Calculated properties

## C4H6CdO2S4 (C2/c)
r²SCAN+rVV10 results
phonon free energy at 50 K: 166 meV atom⁻¹
phonon free energy at 100 K: 164 meV atom⁻¹
phonon free energy at 200 K: 155 meV atom⁻¹
phonon free energy at 298 K: 140 meV atom⁻¹
phonon free energy at 600 K: 68 meV atom⁻¹
phonon free energy at 1000 K: -68 meV atom⁻¹

## CeOsSi (#129)
DFT-r2SCAN results
phonon free energy at 50 K: 34 meV atom⁻¹
phonon free energy at 100 K: 30 meV atom⁻¹
phonon free energy at 200 K: 11 meV atom⁻¹
phonon free energy at 298 K: -19 meV atom⁻¹
phonon free energy at 600 K: -151 meV atom⁻¹
phonon free energy at 1000 K: -386 meV atom⁻¹